{"formula": "Nb3Ir", "sg": "Pm-3n", "xc": "HSE06", "remark": "doubtful: it includes the strain energy of another functional's geometry", "formation energy per atom [eV per atom]": -0.58}